Simulation summary

compound; space group; theory; E_f [eV/atom]
WRu2Co intermetallic; P4/mmm; LDA; -0.1
LaY3O6 (lanthanum yttrium oxide); R3; r²SCAN+D3(BJ)-ATM; -3.8